Computed values

Within r2SCAN, Ru substituting for Al at the coincidence interface of RuAl(110) with O-terminated α-quartz SiO2(0001) (one antisite atom per 1.26 nm², matched at 10:6 surface cells, rotated by 0°, SiO2 strained by 1.1% and -1%) (remark: not checked against measurements; an idealized interface, with no sites tried inside the SiO2; the partner has distorted; the host has moments that may be an artifact; the interface was relaxed in a higher electronic state; the conductor would break within itself first; the fracture surfaces are metastable; the bare oxygen-rich face may have a lower form) is found to have an antisite segregation energy to the free RuAl fracture surface relative to a substitutional site in bulk RuAl (negative if bound) of -0.34 eV.